DFT results

Sc3SiTe2 (space group C2/m) was studied in HSE12s, where its density of states N(E) averaged over approximately EF ± 0.4 eV equals 0.329 states/eV per atom.
Within rev-vdW-DF2, Si substituting for Ge (site 3 of 3) in UFe6Ge6 (space group P6/mmm) (16.7% Si) is found to have a density of states N(E) averaged over approximately EF ± 0.4 eV of 1.240 states/eV per atom, a spin polarization P close to the Fermi level of -14.45 %, a total magnetic moment per cell of 8.926 μB and a highest spin moment of any atom of 1.324 μB.
S at the Te position (site 2 of 5) in TiPt4Se5Te5 (space group P3m1) (substituted fraction x = 1/15) was studied in r2SCAN+D3(BJ), where its density of states N(E) averaged over approximately EF ± 0.4 eV equals 0.364 states/eV per atom, its spin polarization P close to the Fermi level equals 9.61 %, its total magnetic moment per cell equals 0.403 μB and its highest spin moment of any atom equals 0.161 μB.
the Rh-In compound RhIn2 (space group I4/mcm) was studied in r2SCAN+SOC, where its density of states N(E) averaged over approximately EF ± 0.4 eV equals 0.458 states/eV per atom.
RbTl4AgO2S (space group P4/mmm) was studied in MS0, where its density of states N(E) averaged over approximately EF ± 0.4 eV equals 0.155 states/eV per atom.
Within SCAN+rVV10, a neutral Ta interstitial in TaAl (space group P63/mmc) (36-atom cell) is found to have a density of states N(E) averaged over approximately EF ± 0.4 eV of 0.470 states/eV per atom.
In at the Ti position in HfTiS2Se2 (space group P2/m) (substituted fraction x = 1/4) was studied in r2SCAN+D3(BJ), where its density of states N(E) averaged over approximately EF ± 0.4 eV equals 0.251 states/eV per atom.
Ga at the Al position (6-fold site) in Cu-Al compound Cu2Al3 (space group P-3m1) (substituted fraction x = 1/18) was studied in r²SCAN, where its density of states N(E) averaged over approximately EF ± 0.4 eV equals 0.232 states/eV per atom.
Within AM05, Bi at the Si position in nickel silicide (NiSi) (space group Pmmn) (substituted fraction x = 1/16) is found to have a density of states N(E) averaged over approximately EF ± 0.4 eV of 0.358 states/eV per atom.
Within r²SCAN, TbRu3B2 (space group P6/mmm) is found to have a density of states N(E) averaged over approximately EF ± 0.4 eV of 0.856 states/eV per atom, a spin polarization P close to the Fermi level of -20.08 % and a highest spin moment of any atom of 5.940 μB.
A neutral Ni-on-Ru antisite in WRuNi2 (space group P4/mmm) (32-atom cell) was studied in PBEsol, where its density of states N(E) averaged over approximately EF ± 0.4 eV equals 0.827 states/eV per atom.
Ir at the Cu position in infinite-layer CaCuO2 (substituted fraction x = 1/8) was studied in OFR2, where its density of states N(E) averaged over approximately EF ± 0.4 eV equals 0.252 states/eV per atom, its spin polarization P close to the Fermi level equals -22.05 %, its total magnetic moment per cell equals 1.876 μB and its highest spin moment of any atom equals 0.986 μB.
Within MS0, the La-Lu-Ni-Sn compound LaLu3Ni4Sn2 (space group Amm2) is found to have a density of states N(E) averaged over approximately EF ± 0.4 eV of 0.590 states/eV per atom.
A neutral H interstitial in TiMo5Pt2 (space group P-4m2) (32-atom cell) was studied in PBEsol, where its density of states N(E) averaged over approximately EF ± 0.4 eV equals 0.973 states/eV per atom.
Within PBEsol, Ge substituting for Fe in B2 CoFe (space group Pm-3m) (1 in 16) is found to have a density of states N(E) averaged over approximately EF ± 0.4 eV of 0.888 states/eV per atom, a spin polarization P close to the Fermi level of -61.91 %, a total magnetic moment per cell of 67.44 μB and a highest spin moment of any atom of 2.735 μB.
Within PBEsol, Lu at the Pt position in Pt-Ag compound PtAg3 (space group Pm-3m) (substituted fraction x = 1/8) is found to have a density of states N(E) averaged over approximately EF ± 0.4 eV of 0.334 states/eV per atom.